Q: What does r²SCAN give for CsRbCaThSe4 (P2/m)?
A: The mean distance from Rb to its 6 nearest neighbours is 3.513 Å and the mean distance from Cs to its 6 nearest neighbours is 3.591 Å.

Task: estimate the r²SCAN result for CsRb3AuBr3 (Amm2).
Answer: mean distance from Rb to its 6 nearest neighbours 3.494 Å